Calculated properties

crystal; case; functional; mean bond length from Ti to the ligand's phenolic O [Å]; mean bond length from Ti to hydroxide [Å]; mean bond length from Ti to water [Å]; number of hydrogen bonds donated to the outer waters; number of hydrogen bonds accepted from the outer waters
[Ti(C6H5O)(OH)3(H2O)] in water; "trigonal bipyramidal, singlet, ligand bound by 1 phenolic O; ligand, in any protonation state: phenolate"; B3LYP-D4/C-PCM with 12 explicit outer waters; 1.888; 1.845; 2.179; 5; 4